1. dissociation of adsorbed SiF₃I into SiF₃* and I* on Si-terminated t-MoSi₂(112) (tetragonal): harmonic transition-state theory on RPBE//rev-vdW-DF2 (remark: the reactant is unbound in this method, so this means little) 200 °C forward rate constant, log10(k/s⁻¹) 7.5, 300 °C forward rate constant, log10(k/s⁻¹) 8.3, 400 °C forward rate constant, log10(k/s⁻¹) 8.9
2. reaction WH2Cp2* + O* → WH2(cyclo[CCHCHCHCH])(Cp)* + OH* on W(110): harmonic transition-state theory on RPBE//rev-vdW-DF2 (remark: the barrier may be far too high, as the path may not begin at the reactant's lowest pose) log10(kf/s⁻¹) at 200 °C, per site at unit coverages -6.1, log10(kf/s⁻¹) at 300 °C, per site at unit coverages -2.7, log10(kf/s⁻¹) at 400 °C, per site at unit coverages -0.3, 300 °C reverse rate constant per site at unit coverages, log10(k/s⁻¹) 1.3
3. the reaction Rh(acac)2* + O* → Rh(CH3C(O)CHC(CH2)O)(acac)* + OH* on Rh(211), acac: acetylacetonate: harmonic transition-state theory on RPBE//rev-vdW-DF2 (remark: the barrier may be too low, as DFT didn't follow the whole path) log10(kf/s⁻¹) at 200 °C, per site at unit coverages -3.1, log10(kf/s⁻¹) at 300 °C, per site at unit coverages -0.4, log10(kf/s⁻¹) at 400 °C, per site at unit coverages 1.5, 300 °C reverse rate constant per site at unit coverages, log10(k/s⁻¹) -2.4
4. CHCCH* dissociation into CHC* and CH* on Ir(111): harmonic transition-state theory on optB88-vdW//rev-vdW-DF2 (remark: the same calculation in rev-vdW-DF2 missed its lab check on barriers) 200 °C forward rate constant, log10(k/s⁻¹) 0.1, 300 °C forward rate constant, log10(k/s⁻¹) 2.4, 400 °C forward rate constant, log10(k/s⁻¹) 4.0, 300 °C reverse rate constant per site at unit coverages, log10(k/s⁻¹) 1.1
5. surface reaction between MoO₂Br₂* and SiH₃* giving MoO₂Br* and SiH₃Br* on molybdenum (110): harmonic transition-state theory on r2SCAN+rVV10//rev-vdW-DF2 (remark: the same calculation in rev-vdW-DF2 missed its lab check on barriers; a much lower path may exist; only an estimate, as no saddle converged; further bonds break past the saddle) log10(kf/s⁻¹) at 200 °C, per site at unit coverages -41.7, log10(kf/s⁻¹) at 300 °C, per site at unit coverages -31.8, log10(kf/s⁻¹) at 400 °C, per site at unit coverages -24.8, 300 °C reverse rate constant per site at unit coverages, log10(k/s⁻¹) -22.9
6. step AlH(CH₃)₂Cl* + Cu* → AlH(CH₃)Cl* + Cu(CH₃)* on the Al-terminated (001) facet of the θ phase of CuAl₂: harmonic transition-state theory on r2SCAN+rVV10//rev-vdW-DF2 (remark: the same calculation in rev-vdW-DF2 missed its lab check on barriers; an adsorbate has partly split; the surface itself rearranges; further bonds break past the saddle) log10(kf/s⁻¹) at 200 °C, per site at unit coverages 2.6, log10(kf/s⁻¹) at 300 °C, per site at unit coverages 4.2, log10(kf/s⁻¹) at 400 °C, per site at unit coverages 5.3
7. reaction Ru(dmbd)(CO)3* → Ru(dmbd)(CO)2* + CO* on Ru(0001), dmbd: 2,3-dimethylbutadiene: harmonic transition-state theory on rev-vdW-DF2 (remark: this method missed its lab check on barriers; a ligand is bound by another atom than usual) 200 °C forward rate constant, log10(k/s⁻¹) 10.1, 300 °C forward rate constant, log10(k/s⁻¹) 10.6, 400 °C forward rate constant, log10(k/s⁻¹) 10.9
8. the reaction C2H2* → 2 CH* on Ni-terminated δ-Ni2Si(100) (axes b < a < c): harmonic transition-state theory on optB88-vdW//rev-vdW-DF2 (remark: the same calculation in rev-vdW-DF2 missed its lab check on barriers; the saddle has no imaginary mode on a rigid slab; the surface itself rearranges; the barrier may be too low, as DFT didn't follow the whole path) 200 °C forward rate constant, log10(k/s⁻¹) -3.3, 300 °C forward rate constant, log10(k/s⁻¹) -0.4, 400 °C forward rate constant, log10(k/s⁻¹) 1.6, 300 °C reverse rate constant per site at unit coverages, log10(k/s⁻¹) 5.2, reactive sticking coefficient at 300 °C (log10) -0.9